Simulation summary

the Rh(111) surface carrying 12.1 adsorbed fluorine atoms per nm², with no termination before adsorption (0.75 nm² cell) was studied in r2SCAN+rVV10 (remark: a rebuilt layer, which a real surface needn't reach; r2SCAN+rVV10's magnetism here may be an artefact), where its pre-modification mean Bader charge, lifted surface Rh bonded to 4 added F equals -0.05 e and its average Bader atomic charge after the modification, for lifted surface Rh bonded to 4 of the added F equals 1.22 e. Within r2SCAN+rVV10, a rearranged form of fluorinated α-Al2O3(1-102), with terminal F and bridging F, after adsorbing 4.9 HF per nm² (1.22 nm² cell) (remark: a rebuilt layer, which a real surface needn't reach) is found to have a pre-modification mean Bader charge, lifted surface O bonded to 2 added H of -1.71 e, an average Bader atomic charge after the modification, for lifted surface O bonded to 2 of the added H of -1.31 e, a mean intact O–Al back-bond length prior to modification for a raised surface O atom that binds 2 added H of 1.798 Å and an avg. O–Al backbond length, post-modification (intact bonds only, raised surface O with 2 added H attached) of 1.899 Å.